bare θ-TaN(0001), ending in Ta, surface Ta atom (bonded to 3 N, and to N and Si of the adsorbate; 0.1 Å above the adsorbate-free surface's top heavy atom) beside reacted SiMe2(NMe2)2 (split into C4H12NSi (on Ta) and C2H6N (on Ta)), coverage 1.12 × 10¹⁴ cm⁻² by PBEsol ΔSCF on r2SCAN+rVV10 geometries (remark: its lab check passed, but had no case like this; the surface is metastable, as it has a lower form; other products may be lower) => Ta 4f7/2 CLS relative to the substrate component -0.55 eV